Crystal & Space group & System & Functional & Result \\
\hline
LaYNi4Sn2 & P-6m2 & (11-20) surface, 8.7 Å film & DFT (PBEsol) & density of states within about 0.2 eV of the Fermi level 0.723 states/eV per atom \\
NiCoFeMn & P3m1 & - & DFT (r2SCAN) & density of states within about 0.2 eV of the Fermi level 0.905 states/eV per atom; mean Fermi velocity 2.776 10⁵ m/s; spin polarisation near the Fermi level -66.29 %; largest spin moment on one atom 3.487 μB \\
NiPt4Fe4(100) surface & I4/mmm & t_film = 12.1 Å & DFT (r2SCAN) & density of states within about 0.2 eV of the Fermi level 0.731 states/eV per atom; spin polarisation near the Fermi level -62.35 %; largest spin moment on one atom 3.262 μB \\
PdIr2Si2 & P4/mbm & - & mBEEF & density of states within about 0.2 eV of the Fermi level 0.330 states/eV per atom \\
Au4NiY5(101) surface & P4/mmm & t_film = 13.8 Å & r2SCAN+rVV10 & density of states within about 0.2 eV of the Fermi level 0.657 states/eV per atom \\
Zn4Pt2Sr(001) surface & P4_2/mnm & t_film = 10.3 Å & DFT (PBEsol) & density of states within about 0.2 eV of the Fermi level 0.325 states/eV per atom \\
Nb2O3 & C2/c & - & HISS+SOC & density of states within about 0.2 eV of the Fermi level 0.117 states/eV per atom \\
NiCoScGe2 & I-4m2 & - & DFT (PBEsol) & density of states within about 0.2 eV of the Fermi level 0.701 states/eV per atom; spin polarisation near the Fermi level 17.82 %; shear modulus (Hill average) 55.76 GPa; Young's modulus (Hill average) 147.5 GPa; elastic constant C11 185.9 GPa; elastic constant C12 89.40 GPa \\